DFT results

GW (G₀W₀@HSE06) run on hexagonal HfS2 [P63/mmc, no. 194], start: HSE06 finished: calculated bandgap = 1.33 eV [lab value: HfS2 (phase not stated): band gap = 2.0 eV (bulk)]
DFT-HSE06 run on BaRu2O6 [P-31m] finished: calculated bandgap = 2.20 eV
DFT-HSE06 run on K3Pb5ThF17 [P1] finished: calculated bandgap = 5.36 eV
DD-r2SCANH with spin-orbit coupling run on tetragonal InAlN2 [I-42d, no. 122] finished: calculated bandgap = 2.99 eV [lab value: Al0.5In0.5N (alloy, wurtzite, P63mc): optical gap = 2.56 eV (film, sputtered on sapphire, degenerate n-type 10^20-10^21 cm-3, Burstein-Moss shifted)]
DFT-HSE06 run on monoclinic LiHoMgWN4 [Pc, no. 7] (remark: 4f levels left out) finished: calculated bandgap = 3.80 eV
DFT-HSE06 run on Ba4Mg2B3C9O15N9 [R3] finished: calculated bandgap = 5.82 eV
DFT-HSE06 run on tetragonal LaGd4Y3O8Te2F4 [P4mm, no. 99] finished: calculated bandgap = 2.05 eV
DFT-HSE06 run on PbNd2S4 [I-42d] (remark: 4f levels left out) finished: calculated bandgap = 2.69 eV
r2SCAN+rVV10 run on orthorhombic Al4As2S3 [Cmc21, no. 36] finished: calculated bandgap = 3.20 eV
DFT-HSE06 run on tetragonal Zn4SiO6 [I-42d, no. 122] finished: calculated bandgap = 3.79 eV
DFT-HSE06 run on MgGa2GeSb4 [I-4] finished: calculated bandgap = 0.29 eV
DFT-HSE06 run on triclinic V2Mo2O11 [P1, no. 1] finished: calculated bandgap = 2.51 eV
DFT-HSE06 run on orthorhombic Li2CuSb [Cmcm, no. 63] finished: calculated bandgap = 0.00 eV
DFT-HSE06 run on rhombohedral Er7In9O24 [R-3, no. 148] (remark: 4f levels left out) finished: calculated bandgap = 3.52 eV
DFT-r2SCAN run on cubic Ti4V3Co [Im-3m, no. 229] finished: calculated bandgap = 0.00 eV
GW (G₀W₀@HSE06) run on orthorhombic Pb2SnO6 [Pnnm, no. 58], start: HSE06 finished: calculated bandgap = 1.46 eV
DFT-HSE06 run on orthorhombic PdPt2P6 [Pbca, no. 61] finished: calculated bandgap = 1.15 eV
DFT-HSE06 run on orthorhombic Cd4Se3S [Pmn21, no. 31] finished: calculated bandgap = 1.68 eV
DFT-HSE06 run on tetragonal Mg3Ga2Te4 [I41/amd, no. 141] finished: calculated bandgap = 0.66 eV
DFT-HSE06 run on rhombohedral CdZnGe2O6 [R3, no. 146] finished: calculated bandgap = 3.20 eV
DFT-HSE06 run on spinel ZnIn2S4 finished: calculated bandgap = 2.44 eV [lab value: band gap = 2.4 eV (spinel, 80 K, photoluminescence and resonant Raman)]
DFT-HSE06 run on rhombohedral SnGeTeSe [R3m, no. 160] finished: calculated bandgap = 0.62 eV
DFT-HSE06 run on rhombohedral HfTaCoNiSi2 [R3m, no. 160] finished: calculated bandgap = 1.46 eV
DFT-HSE06 run on orthorhombic K5(O2)Br3 [Pcca, no. 54] finished: calculated bandgap = 3.23 eV
DD-r2SCANH with spin-orbit coupling run on trigonal CaAs2O6 [P-31m, no. 162] finished: calculated bandgap = 7.40 eV
DFT-HSE06 run on rhombohedral Ge2TeSe [R-3m, no. 166] finished: calculated bandgap = 0.52 eV
DFT-r2SCAN run on monoclinic GaBO3 [P21, no. 4] finished: calculated bandgap = 4.83 eV
r2SCAN+rVV10 run on monoclinic LiAsSeS [Cc, no. 9] finished: calculated bandgap = 1.06 eV
DFT-r2SCAN run on LiSrAlSb2 [P2/m] finished: calculated bandgap = 0.48 eV
DFT-HSE06 run on hexagonal Ra3AlN3 [P63/m, no. 176] finished: calculated bandgap = 0.50 eV
DFT-HSE06 run on rhombohedral Bi6MoO12 [R-3, no. 148] finished: calculated bandgap = 2.70 eV
DFT-HSE06 run on rhombohedral NiPt3P8 [R-3, no. 148] finished: calculated bandgap = 0.63 eV